Calculated properties

When the elementary step SiH₃Cl* → SiH₂Cl* + H* on NiSi(111) (Ni/Si termination, CO precoverage 8.6 nm⁻²) (cell cross-section 1.16 nm^2) is calculated with optB88-vdW//rev-vdW-DF2 (remark: the same calculation in rev-vdW-DF2 missed its lab check on clean surfaces' barriers; the surface itself rearranges), the barrier height from the adsorbed reactant to the transition state is 1.15 eV and the transition-state energy relative to the gas-phase reactant is 0.61 eV.
We ran RPBE//rev-vdW-DF2 on the surface reaction SiH₃CH₃(ad) → SiH₂CH₃(ad) + H(ad) on the Si termination of C54-TiSi₂(111) in the presence of 15.4 preadsorbed F atoms per nm² (cell cross-section 1.36 nm^2) (remark: the surface itself rearranges; the layer rearranges into a lower form than its reference; the layer has a lower arrangement that the search missed; counts from the reactant's rearranged layer; the top may be too high, as its layer is in a higher form than the reactant's; may include a further rebuilding of the surface; the reactant is unbound in this method, so this means little) and found that its barrier height from the adsorbed reactant to the transition state is 2.95 eV.
When the reaction Ru(CH3C(CH)CHC(CH2)CH3)* → Ru* + CH3C(CH)CHC(CH2)CH3* on Ru(10-15) precovered with 13.3 O per nm² (cell cross-section 1.35 nm^2) is calculated with r²SCAN+rVV10//rev-vdW-DF2 (remark: the same calculation in rev-vdW-DF2 missed its lab check on clean surfaces' barriers; the layer rearranges into a higher form than its reference, and a lower one may exist; the search may have missed a lower arrangement of the layer), the barrier height from the adsorbed reactant to the transition state is 5.21 eV and the reverse barrier referenced to the products adsorbed separately is 4.74 eV.
We ran RPBE//rev-vdW-DF2 on the dissociation of adsorbed Al(CH₃CH(CH₂)CH₃)2Cl into adsorbed Al(CH₃CH(CH₂)CH₃)2 and adsorbed Cl on Al-terminated D0₂₃-ZrAl₃(110) and found that its barrier height from the adsorbed reactant to the transition state is 0.07 eV and its transition-state energy relative to the gas-phase reactant is -0.09 eV.